Calculated properties

We ran PBEsol on HSE06 geometries on Li on Al's site next to Sc on Al's site in wurtzite AlN in P63mc (charge 0, spin 1, about Cs symmetry, nucleus: Al with 4 N at 1.87 to 1.88 Å, 1.88 Å from the atom with the most spin, mean of 2 alike) (remark: the isotropic part lacks core polarization) and found that its isotropic hyperfine parameter a for ²⁷Al is -10.6 MHz and its ²⁷Al anisotropic hyperfine constant b (A∥ = a + 2b) is 0.33 MHz.
We ran r²SCAN on an In atom (neighbours O at 2.07, 2.10 and 2.14 Å; nearest metal Zn at 3.24 Å; 1.65 Å from the defect) with the most spin in its sphere at an O vacancy with one H 3.3 Å away (charge 0; as H on metal; the missing O was bonded to 1 In, 1 Ga and 1 Zn; the metals nearest to the vacant site are In at 1.7 Å, Zn at 2.1 Å, In at 2.2 Å, Ga at 3.4 Å and In at 3.5 Å) in a-InGaZnO (In:Ga:Zn = 2:1:2) (remark: a learned potential made the glass; this form is never the stable one in HSE06) and found that its s-projected atomic spin population (PAW sphere) is 0.131 electrons, its α minus β p-electron population in the atom's PAW sphere is 0.094 electrons and its d component of the site-projected spin magnetisation (PAW sphere) is 0.002 electrons.
We ran LAK + Landauer transport on Si at the Σ5(001) twist GB in fcc Cu (substituting for Cu, 1.56 solute atoms per nm²) (remark: the same calculation in r2SCAN missed its lab check on pure metals' clean boundaries; may not be converged) and found that its additional specific resistance due to the solute is 0.068 fΩ m², its AR is 0.224 fΩ m², its mean probability of electron backscattering at the interface is 19.9 % and its Landauer conductance per unit area is 0.8852 ×10¹⁵ S/m².
When Y on Hf's site next to interstitial H in monoclinic HfO2 in P21/c (charge +1, spin 1/2, about C1 symmetry, nucleus: O with 2 Hf at 2.14 to 2.17 Å and 1 Y at 2.39 Å, with the most spin) is calculated with DD-PBE0 on HSE06 geometries, the a_iso(¹⁷O) is -40.8 MHz, the anisotropic part b of the ¹⁷O hyperfine interaction (A∥ = a_iso + 2b) is -116 MHz, the nuclear quadrupole coupling constant of ¹⁷O is -14.0 MHz and the net spin within the atom's Voronoi cell is 0.781 electrons.
When CH on the (001) face of Al/Cu-terminated η2-CuAl in the b < c < a setting is calculated with rev-vdW-DF2 (remark: this method missed its lab check), the E_f (vs. CH₄(g), H₂(g)) is 1.37 eV.
When an O atom (in C4H12O4Ti; bonded to C and Ti; one of 2 alike) of reacted Ti(OMe)4 (turned into C4H13O5Ti (with OH from the slab, on Si)) on silicon (100) surface (2×1) whose dimers each carry one hydrogen atom and one OH group, with all the groups on the same side of the row (coverage 0.85 per nm²) is calculated with HSE06 ΔSCF on r²SCAN+rVV10 geometries (remark: not checked against measurements; the surface is metastable, as it has a lower form; other products may be lower), the core-level O 1s binding-energy shift (relative to O bonded to C and Ti in gaseous Ti(OMe)4) is -0.68 eV.
When a pair made of the oxygen vacancy and a gallium-on-germanium substitution in rutile germanium dioxide in P4₂/mnm (charge 0, spin 1/2, about Cs symmetry, nucleus: O with 3 Ge at 1.87 to 1.93 Å, 1.93 Å from the atom with the most spin, mean of 2 alike) is calculated with HSE06 (remark: this charge is never the stable one), the a_iso(¹⁷O) is -73.1 MHz, the anisotropic part b of the ¹⁷O hyperfine interaction (A∥ = a_iso + 2b) is -7.82 MHz, the nuclear quadrupole coupling constant of ¹⁷O is 7.91 MHz, the nuclear quadrupole coupling asymmetry η is 0.10, the net spin within the atom's Voronoi cell is 0.058 electrons and the s-projected spin magnetization within the atom's PAW sphere is 0.008 electrons.
We ran r²SCAN+rVV10 on initially bare 4H-SiC(112̄0) after adsorption of 0.9 HCl per nm² (1.07 nm² cell) (remark: from a provisional projection) and found that its baseline mean ICOHP per surviving C–Si back bond, prior to modification, surface C that goes on to bond 1 added H is -8.53 eV and its average C-Si back-bond ICOHP after surface modification (unbroken bonds, surface C with 1 added H) is -7.25 eV.
We ran HSE06 on r²SCAN geometries on an O atom (bonded to 2 In and 2 Zn; 3.09 Å from the defect) at an O vacancy (charge +2; the missing O was bonded to 4 Zn; nearest metals Zn at 2.0 Å, Zn at 2.1 Å, Zn at 2.3 Å, Zn at 2.5 Å and Zn at 3.5 Å) in amorphous In-Zn oxide (In:Zn = 1:2) (remark: such values missed their lab check; a learned potential made the glass; includes a lasting rearrangement of the glass) and found that its ¹⁷O QCC (C_Q) is -2.60 MHz.
When the etch step (*Ge)3GeF + H2O(g) + H2O(g) → (*Ge)3Ge(OH) + HF(g) + H2O(g) (H2O replacing F, with a second H2O as the proton's relay) on Ge(111) with one F bonded to every outermost Ge atom (1.25 nm² cell) is calculated with RPBE//r²SCAN+rVV10 (remark: not checked against measurements), the total binding energy of the two co-adsorbed molecules before reaction (negative if bound) is -0.19 eV, the ΔE_rxn (separated reactants → separated products) is 0.19 eV, the reaction energy before product desorption, relative to the separated reactants is -0.16 eV and the desorption energy (E_des) of both product molecules is 0.35 eV.
When nitrogen-vacancy-assisted migration of nitrogen-site bismuth in tetragonal TiTaN₂ (titanium tantalum nitride) in I4₁/amd (an ordered alloy) is calculated with PBEsol on r²SCAN geometries (remark: the same calculation in r2SCAN missed its lab check), the Ea for diffusion at constant cv is 1.55 eV.
We ran r²SCAN on a pair made of an indium-on-gallium substitution and a boron-on-gallium substitution in gallium nitride (charge 0, C1 symmetry) (remark: the defect has a further local mode, which wasn't calculated) and found that its ⟨d(B–N)⟩ over 3 N neighbors of the defect B is 1.648 angstrom and its net integrated spin magnetization is 0 μ_B.